Simulation summary

Crystal; Functional; Result
reaction TaCl5* + AlCl2* → TaCl4* + AlCl3* on the Al-terminated Al3Ta(110) surface; rev-vdW-DF2; "d_TS(Ta-Cl), breaking bond 3.16 Å; d(Cl–Al) at the transition state for the incipient bond 2.36 Å; ν‡ (magnitude of the imaginary frequency, fixed slab) 36 cm⁻¹; net atomic Bader charges summed over the adsorbate in the transition state -2.24 e; E_ZPE(TS) − E_ZPE(IS) 0.00 eV"
decomposition of adsorbed Ta(NH)Cl5 to adsorbed Ta(NH)Cl4 and adsorbed Cl on the nitrogen-terminated (10-11) face of ε-TaN; rev-vdW-DF2; "d_TS(Ta-Cl), breaking bond 3.00 Å; ν‡ (magnitude of the imaginary frequency, fixed slab) 72 cm⁻¹; net atomic Bader charges summed over the adsorbate in the transition state -1.73 e; E_ZPE(TS) − E_ZPE(IS) 0.00 eV"
Ta–Cl bond cleavage in adsorbed TaCl, leaving Ta* and Cl*, on TaSi2(10-12) with Si termination; rev-vdW-DF2; "d_TS(Ta-Cl), breaking bond 3.43 Å; ν‡ (magnitude of the imaginary frequency, fixed slab) 131 cm⁻¹; net atomic Bader charges summed over the adsorbate in the transition state 0.06 e; E_ZPE(TS) − E_ZPE(IS) -0.01 eV"